When Re4Os5B (space group P-6m2, hexagonal) is calculated with LDA, the formation energy is -0.12 eV/atom.
We ran r2SCAN+rVV10 on Pb2TiO6 (space group Pca2_1, orthorhombic) (spin-restricted) and found that its formation energy is -1.79 eV/atom.
When Nb2Cr4C3 (space group P-3m1, trigonal) (spin-restricted) is calculated with r2SCAN, the formation energy is -0.01 eV/atom.
We ran r2SCAN on MnAu6Zn (space group C2/m, monoclinic) and found that its formation energy is -0.17 eV/atom.